Calculated properties

We ran r²SCAN+U+rVV10 on Cs2SrFeBr6 (C2/m) and found that its density of states effective mass for electrons is 14 m_0, its conduction band effective density of states N$_{c}$ at 300 K is 1.4e+21 cm^-3, its energy of the next same-spin conduction band above the lowest conduction band is 0.09 eV, its hole eff. mass is 23 m_0, its DOS effective mass m*$_{DOS}$ (holes) is 13 m_0 and its effective density of states at the valence band edge at 300 K is 1.1e+21 cm^-3.
We ran r²SCAN+rVV10 on CdSeHBr (C2/m) and found that its shortest H–Se bond length is 1.47 Å and its shortest Cd–Br bond length is 2.61 Å.
When Cu$_{2}$SiTe$_{3}$ (Cc) is calculated with r²SCAN+rVV10, the second-order elastic constant C$_{46}$ is -9.0 GPa.
When Co$_{3}$CrHf$_{2}$ (R-3m) is calculated with r²SCAN, the net magnetic moment μ is 0.88 μB per atom.